gaseous Cr(C6H6) (name: (benzene)chromium) was studied in ωB97M-V//ωB97X-D3(BJ), where its electronic energy of the quintet state with respect to the septet state equals 0.25 eV.